Calculations on a (111) superlattice of perovskite SrTiO3 and SrHfO3 (1 and 3 cation planes in turn, stress-free, space group P21/c) with PBEsol (remark: not checked against measurements) yield a lowest zone-center optical phonon frequency of the 40-atom cell without LO-TO splitting of 72 cm-1 and a highest optical phonon frequency at q = 0 (40-atom cell, no non-analytical correction) of 822 cm-1.